LaKSe2 in R-3m (on the lattice of KSmSe2) was studied in r2SCAN (remark: without LO-TO splitting), where its top zone-centre optical mode equals 179 cm⁻¹.